Calculated properties

Al(C₂H₅)₂I* on Al-terminated Al₃Ta(110) was studied in optB88-vdW//rev-vdW-DF2 (remark: the same calculation in rev-vdW-DF2 missed its lab check on binding energies; some starts fell apart, so it may be short-lived), where its harmonic free energy of adsorption at 10 Pa (300 °C) equals -0.07 eV and its harmonic free energy of adsorption at 10 Pa (400 °C) equals 0.21 eV. Within r2SCAN+rVV10, the reaction O-V(NMe2)3* + H2O + H2O → O-V(NMe2)2(OH)* + HNMe2 + H2O (co-reactant's ligand exchange; following O-H* + V(NMe2)4 → O-V(NMe2)3* + HNMe2; the grafted V is bonded to one O of the surface) on α-cristobalite SiO2(101) with 4.9 single silanols per nm² (1.63 nm² cell) (remark: the reference surface isn't in its lowest form; the reference surface relaxed to a lower form) is found to have a lower bound on the transition state's imaginary frequency of 534 cm-1.